First-principles data

ZnNi17O18(SeO3)2 [R-3m], temperature: 300 by r²SCAN+U => four-phonon contribution to the total scattering rate of heat-carrying phonons at 300 K (BTE, r2SCAN+U) 2.6 %, mean free path at which the normalized cumulative κ$_{ph}$ reaches 0.5 at 300 K in r²SCAN+U BTE calculations 60.0 nm
Na2PbNiO4 [C2/m], temperature: 300 by r²SCAN+U => four-phonon contribution to the total scattering rate of heat-carrying phonons at 300 K (BTE, r2SCAN+U) 3.5 %, mean free path at which the normalized cumulative κ$_{ph}$ reaches 0.5 at 300 K in r²SCAN+U BTE calculations 37.6 nm